## a-HfO<sub>2</sub> with an areal fluorine density of 6.7×10¹⁴ cm⁻², reaction Hf* + 4 F* + 2 PMe3(g) → Hf vacancy + HfF4(PMe3)2(g) at a top Hf atom (originally bonded to 5 F and 1 O), simulation cell with a 1.19 nm² cross-section parallel to the surface
rev-vdW-DF2//r2SCAN+rVV10 results
remark: not checked against measurements; one patch of a glass that a learned potential made; the surface is metastable, as it has a lower form
total reaction energy per atom removed: 1.90 eV